Mo3Pb in Pm-3n by PET-OMAD-S (machine-learned potential) -> longitudinal speed of sound in a polycrystal 5.293 km/s, transverse speed of sound in a polycrystal 2.773 km/s, elastic Debye temperature 360.6 K
Ir7Ga in Fm-3m, cubic by PET-OMat-S (machine-learned potential) -> longitudinal speed of sound in a polycrystal 5.108 km/s, transverse speed of sound in a polycrystal 2.848 km/s, elastic Debye temperature 386.9 K
KRbH2I4 in I422, tetragonal by DFT (LDA) -> longitudinal speed of sound in a polycrystal 2.381 km/s, transverse speed of sound in a polycrystal 1.253 km/s, elastic Debye temperature 131.2 K
In2Ga2Sb3As in C2, monoclinic by PET-MAD-S 1.6 (machine-learned potential) -> longitudinal speed of sound in a polycrystal 3.862 km/s, transverse speed of sound in a polycrystal 2.179 km/s, elastic Debye temperature 232.0 K